{"formula": "tetragonal ScRh2NiB", "sg": "P4/mmm, tetragonal", "xc": "DFT-r2SCAN", "unit-cell parameter a [angstrom]": 4.099, "c [angstrom]": 3.857, "ρ_calc [g cm⁻³]": 8.206, "mean nearest-neighbour distance [angstrom]": 2.154}